DFT results

Within AM05, RbAgSi2 in P4/mmm, tetragonal is found to have a volume of 47.0 Å³/atom.
HfTi3Ga4Sb4 in I4mm was studied in PET-OMat-S (machine-learned potential), where its volume equals 20.0 Å³/atom.
CaIr2C2 in Fddd, orthorhombic was studied in GGA-PBEsol, where its volume equals 13.8 Å³/atom.
VSeBr in P21/m, monoclinic (at 6 GPa) was studied in PET-OMat-S+D3(BJ) (machine-learned potential) (remark: doubtful: it relaxed to a cell whose proportions differ from the given one's by over 8%), where its volume equals 18.3 Å³/atom.